Simulation summary

crystal & case & method & remark & QCC C_Q for In-115 [MHz] \\
\hline
InGaZnO₄ in a low-density amorphous state at 5.53 g/cm³ & In atom (bonded to 6 O at 2.10 to 2.30 Å), non-defective cell, melt-quench realization 4 & LAK on r2SCAN geometries & such values missed their lab check, which had only other elements; a learned potential made the glass & 202 \\